With HSE06 hybrid DFT, we obtain for a Bi substitutional on C (Bi_C) in 4H-silicon carbide [P6_3mc, hexagonal] (4H, hexagonal C site, charge state +1) (remark: from a small supercell, whose images affect the defect strongly) an on-site spring constant k_min of bismuth in the most compliant direction of 27.8 eV/Å², an intermediate principal on-site spring constant k_mid of bismuth of 28.2 eV/Å² and an on-site force constant of Bi along the stiffest direction of 28.2 eV/Å².